1. In4SbAs3 (P-43m), neutral As vacancy, 32-atom cell: GGA-PBE (remark: doubtful) net spin moment of the cell 0.001 μB, largest spin moment on one atom 0.000 μB
2. InGaAs2 (P3m1), As_{In}×, cell size N_atoms = 36: PBE+D4 (remark: doubtful) net spin moment of the cell 0.245 μB, largest spin moment on one atom 0.084 μB
3. InGa3S4 (P3m1), Br substituting for S (site 3 of 4), 1 in 16: HSE (remark: doubtful) net spin moment of the cell 0.497 μB, largest spin moment on one atom 0.032 μB
4. dolomite-type MgCdC2O6 (R-3), Al substituting for C, 1 in 8: GGA-PBE net spin moment of the cell 0.999 μB, largest spin moment on one atom 0.203 μB
5. MgZnO2 (P3m1), N_{O} (site 1 of 8), 4.17% N-doped: GGA-PBE net spin moment of the cell 1 μB
6. hafnium nitride chloride (R-3m), Hf_{i}×, +1.6% biaxial strain in the (0001) plane of the ordered structure, 24-atom supercell: r²SCAN (remark: doubtful: the moment doesn't fit the electron count, so bands are partly filled on this k-mesh) net spin moment of the cell 2.114 μB, largest spin moment on one atom 1.118 μB
7. Ga3AlN3P (Cm), Zn_{Ga} (site 3 of 3), 5.56% Zn-doped: r²SCAN (remark: doubtful) net spin moment of the cell 0.333 μB, largest spin moment on one atom 0.054 μB
8. LiF (Fm-3m), neutral Li vacancy, 54-atom cell: r²SCAN net spin moment of the cell 1 μB, largest spin moment on one atom 0.084 μB
9. Na3Cl2Br (P-6m2), Vac_{Na}× (next to 6 Cl), cell size N_atoms = 24: r²SCAN (remark: doubtful: the moment doesn't fit the electron count, so bands are partly filled on this k-mesh) net spin moment of the cell 0.778 μB, largest spin moment on one atom 0.144 μB
10. Cd6S5Se (P3m1), As substituting for S (site 5 of 5), 20% As: GGA-PBEsol (remark: doubtful) net spin moment of the cell 0.184 μB, largest spin moment on one atom 0.078 μB
11. WMo3S4Se4 (P3m1), Vac_{Mo}× (next to 6 Se), cell size N_atoms = 36: GGA-PBEsol net spin moment of the cell 0.091 μB, largest spin moment on one atom 0.015 μB
12. SnBi2Te4, I_{Te} (6-fold site) in a sheet, 6.25% I-doped: GGA-PBEsol (remark: doubtful: the moment doesn't fit the electron count, so bands are partly filled on this k-mesh) net spin moment of the cell 0.741 μB, largest spin moment on one atom 0.025 μB
13. arsenic trisulfide (C2/m), Sn_{As} (6-fold site), sublattice concentration 1/12: DFT-LDA (remark: doubtful: the moment doesn't fit the electron count, so bands are partly filled on this k-mesh) net spin moment of the cell 0.666 μB, largest spin moment on one atom 0.142 μB
14. Cu6Hg3As4S12 (R3), P_{S} (site 4 of 4), sublattice concentration 1/12: BLYP (remark: doubtful) net spin moment of the cell 0.002 μB, largest spin moment on one atom 0.000 μB
15. V2Cl3Br3, S substituting for Cl in a sheet, 16.7% S: r²SCAN net spin moment of the cell 7 μB, largest spin moment on one atom 1.740 μB
16. ScGaAl2N4 (Pmm2), Cd_{Al} (site 3 of 4), 25% Cd-doped: mBJ (remark: doubtful) net spin moment of the cell 0.419 μB, largest spin moment on one atom 0.114 μB
17. silicon, Vac_{Si}×, cell size N_atoms = 32: GGA-PBEsol (remark: doubtful: the moment doesn't fit the electron count, so bands are partly filled on this k-mesh) net spin moment of the cell 0.667 μB, largest spin moment on one atom 0.041 μB
18. Al4Ga2Te3Se3, Pb_{Ga} (next to 1 Al and 3 Se) in a sheet, 25% Pb-doped: DFT-LDA (remark: doubtful) net spin moment of the cell 0.000 μB, largest spin moment on one atom 0.000 μB
19. ZrSiO4 (I41/amd), N substituting for O, 1 in 24: GGA-PBE net spin moment of the cell 1 μB, largest spin moment on one atom 0.520 μB
20. ReAg2Cl6 (R-3), Ag_{Re}×, cell size N_atoms = 36: GGA-PBEsol (remark: not the ground state) net spin moment of the cell 6 μB, largest spin moment on one atom 1.816 μB
21. MgCd2ZnSe4 (R3m), As_{Se} (next to 3 Cd and 1 Mg), 6.25% As-doped: GGA-PBEsol (remark: doubtful: the moment doesn't fit the electron count, so bands are partly filled on this k-mesh) net spin moment of the cell 0.555 μB, largest spin moment on one atom 0.138 μB
22. 3C-silicon carbide (F-43m), B_{C}, sublattice concentration 1/27: GGA-PBEsol (remark: doubtful: the moment doesn't fit the electron count, so bands are partly filled on this k-mesh) net spin moment of the cell 0.778 μB, largest spin moment on one atom 0.049 μB
23. WMoSe4 (P-6m2), neutral Li interstitial, 24-atom cell: GGA-PBE (remark: doubtful) net spin moment of the cell 0.000 μB, largest spin moment on one atom 0.000 μB
24. InAlSb2 (P3m1), neutral Sb vacancy (next to 1 Al and 3 In), 36-atom cell: HSE (remark: doubtful: the k-mesh, or the interpolation on it, may be too coarse) net spin moment of the cell 1 μB, largest spin moment on one atom 0.065 μB